DFT results

HSE06 hybrid DFT run on magnesium aluminate spinel [Fd3̄m, no. 227], Ce at the Al position (remark: a charge may not be stable; not checked against measurements) finished: q_min (lowest stable charge state) = -1 e
r²SCAN with HSE06 band edges run on CuAu-ordered Ga₀.₅Al₀.₅As, Nb at the Al position, ordered alloy finished: q_min (lowest stable charge state) = 0.00 e
HSE06 hybrid DFT run on ferroelectric lithium tantalate, Fe in an interstitial position (remark: a lower state may be missing; this method missed its lab check) finished: q_min (lowest stable charge state) = 0.00 e
HSE06 hybrid DFT run on monoclinic arsenic triselenide [P2₁/c, no. 14], Ar in an interstitial position (remark: the carriers may be the host's own; a lower state may be missing; this method missed its lab check) finished: q_min (lowest stable charge state) = -2 e
HSE06 hybrid DFT run on Al4Sb3As [P-43m], F on As's site, an ordered alloy (remark: a charge may not be stable) finished: q_min (lowest stable charge state) = -2 e
HSE06 hybrid DFT run on tellurium-I, C at a substitutional site (remark: a further charge may be stable; a charge may not be stable; this method missed its lab check) finished: q_min (lowest stable charge state) = -2 e
HSE06 hybrid DFT run on 2H-molybdenum ditelluride [P6₃/mmc, no. 194], La at the Mo position (remark: a charge may not be stable; not checked against measurements) finished: q_min (lowest stable charge state) = -3 e
r²SCAN with HSE06 band edges run on ordered In₀.₂₅Al₀.₇₅As [P4̄3m, no. 215], vanadium at the In position, ordered alloy (remark: this method missed its lab check) finished: q_min (lowest stable charge state) = -1 e
HSE06 hybrid DFT run on ordered Mg₀.₅Zn₀.₅Se [P4̄m2, no. 115], Ni at the Mg position, ordered alloy (remark: this method missed its lab check) finished: q_min (lowest stable charge state) = -1 e